With r2SCAN+D4, we obtain for Ge2Te3 [P-31m, #162] a formation energy per atom of -0.03 eV per atom.
Calculations on lanthanum gallium oxide (LaGaO3) [Imma, #74] with HSE06 yield a formation energy per atom of -2.80 eV per atom.
Calculations on GaLiSe4Zn2 [I-42m, #121] with r2SCAN+rVV10 yield a formation energy per atom of -0.93 eV per atom.
With r²SCAN, we obtain for ordered DySe0.25S0.75 [P63/mmc, #194] a formation energy per atom of -2.21 eV per atom.
Calculations on As7Bi8MoS24 [P1, #1] with HSEsol yield a formation energy per atom of -0.24 eV per atom.
With r²SCAN, we obtain for CaAg2Cd9 [I41/amd] a formation energy per atom of -0.14 eV per atom.
Calculations on cubic manganese hexafluorozirconate with r2SCAN+U yield a formation energy per atom of -3.64 eV per atom.
With r2SCAN+rVV10, we obtain for PrIn7Se20 [Cm] a formation energy per atom of -0.53 eV per atom.
Calculations on palladium phosphide sulfide (PdPS) [P1, #1] (no spin) with HSE06+D3 yield a formation energy per atom of -0.48 eV per atom.
Calculations on ScZr3 [P63/mmc, #194] with r²SCAN yield a formation energy per atom of -0.01 eV per atom.
With r²SCAN, we obtain for Mg2FeNb2O8 [C2/c] a formation energy per atom of -2.71 eV per atom.
With r²SCAN, we obtain for GaPdTm [Pnma, #62] a formation energy per atom of -0.96 eV per atom.
With r²SCAN, we obtain for Er2Os [Pnma, #62] a formation energy per atom of -0.32 eV per atom.
With HSE06, we obtain for copper(II) hexafluorotitanate (CuTiF6) [P-1, #2] a formation energy per atom of -2.94 eV per atom.
Calculations on GaIrO4 [Cmmm, #65] with r²SCAN yield a formation energy per atom of -1.33 eV per atom.
Calculations on AgCu2PS4 [Pmn21, #31] with r²SCAN yield a formation energy per atom of -0.34 eV per atom.
With r2SCAN+rVV10, we obtain for As3BrHg2 [C2/c, #15] a formation energy per atom of -0.21 eV per atom.
With r2SCAN+rVV10, we obtain for O4TiV2 [C2/m, #12] a formation energy per atom of -2.79 eV per atom.
Calculations on m = 4 monophosphate tungsten bronze O8PW2 with r²SCAN yield a formation energy per atom of -2.34 eV per atom.
With HSE06, we obtain for Ba5Nb2O11 [C2/c, #15] a formation energy per atom of -2.79 eV per atom.
Calculations on Mn3N [P6322, #182] with r2SCAN+rVV10 yield a formation energy per atom of -0.37 eV per atom. Experiment gives Mn3N (phase not stated) a formation enthalpy of -31.2 kcal/mol, or -0.338 eV/atom (298 K).
With r²SCAN, we obtain for CaGe2Pd4 [P42/mnm, #136] a formation energy per atom of -0.68 eV per atom.
With r2SCAN+rVV10, we obtain for Li4GaF7 [F-43m] a formation energy per atom of -3.09 eV per atom.
With r²SCAN, we obtain for Rb6OBr4 [R-3c] a formation energy per atom of -1.76 eV per atom.